DFT results

We ran PBEsol on monoclinic La3YSe8 [Cm] and found that its mean nearest-neighbour (NN) distance of lanthanum for a coordination number of 8 is 3.067 angstrom and its mean nearest-neighbour (NN) distance of yttrium for a coordination number of 8 is 2.997 angstrom.

We ran PBEsol on monoclinic LaY3Se8 [Cm] and found that its mean nearest-neighbour (NN) distance of lanthanum for a coordination number of 8 is 3.160 angstrom and its mean nearest-neighbour (NN) distance of yttrium for a coordination number of 8 is 3.080 angstrom.